Simulation summary

rev-vdW-DF2 run on SrZnOS (space group R3m) finished: density = 4.30 g/cm³, energy above competing phases = 58 meV/atom
HSE06+D3 run on SnAlAuTe₄ (space group Imma, No. 74) finished: density = 7.53 g/cm³, energy above competing phases = 77 meV/atom
r2SCAN run on CdTlAsSe₃ (space group Pmn2₁, No. 31) finished: density = 5.60 g/cm³, energy above competing phases = 23 meV/atom, cohesive energy = 2.70 eV/atom
r2SCAN run on NaSc2AsS2 (space group R3m) finished: density = 3.38 g/cm³, energy above competing phases = 37 meV/atom, cohesive energy = 4.82 eV/atom
r²SCAN+U run on CoGaB₂O₆ (space group R3̄, No. 148) finished: density = 4.98 g/cm³, energy above competing phases = 29 meV/atom
PBEsol run on Sc3B4Se (space group P-6m2) finished: density = 4.47 g/cm³, energy above competing phases = 86 meV/atom, states at Fermi level = 0.39 per eV per atom
r2SCAN run on InBiBaRbO₆ (space group F4̄3m, No. 216) finished: density = 6.97 g/cm³, energy above competing phases = 129 meV/atom, cohesive energy = 4.05 eV/atom, states at Fermi level = 0.44 per eV per atom
r2SCAN run on Li2BaMg4 (space group I4/mmm) finished: density = 2.13 g/cm³, energy above competing phases = 58 meV/atom, cohesive energy = 1.73 eV/atom, states at Fermi level = 0.51 per eV per atom
r2SCAN run on indium sulfide (space group R3̄m, No. 166) finished: density = 4.62 g/cm³, energy above competing phases = 41 meV/atom, cohesive energy = 3.46 eV/atom; vs expt.: In2S3 (I41/amd): cohesive energy = 3.45 eV per atom (heats of formation); In2S3 (β, I41/amd): density = 4.63 g/cm³ (300 K)
r²SCAN+U run on AuCo₂O₄H (space group R3̄m, No. 166) finished: density = 8.49 g/cm³, energy above competing phases = 5 meV/atom
r²SCAN+U run on Mn₂HF₃ (space group P2/m, No. 10) finished: density = 3.76 g/cm³, energy above competing phases = 28 meV/atom
r2SCAN run on ordered Hf₀.₅Ti₀.₅O₂ (space group I4₁/a, No. 88) finished: density = 7.60 g/cm³, energy above competing phases = 19 meV/atom, cohesive energy = 7.29 eV/atom; vs expt.: Hf0.5Ti0.5O2 (Pbcn): density = 7.21 g/cm³
r²SCAN+rVV10 run on ordered Na₀.₁₂₅Li₀.₈₇₅Mg₀.₅Cd₀.₅Bi (space group I4̄m2, No. 119) finished: density = 6.00 g/cm³, energy above competing phases = 15 meV/atom
r2SCAN run on TaNi2Pt (space group Pmn21) finished: density = 15.46 g/cm³, energy above competing phases = -17 meV/atom, cohesive energy = 6.24 eV/atom, states at Fermi level = 0.44 per eV per atom
r²SCAN+rVV10 run on V₅Na₃O₁₄ (space group P1̄, No. 2) finished: density = 3.38 g/cm³, energy above competing phases = 20 meV/atom, cohesive energy = 5.60 eV/atom
r2SCAN run on AlSiCN (space group P3m1) finished: density = 3.24 g/cm³, energy above competing phases = 38 meV/atom, cohesive energy = 6.09 eV/atom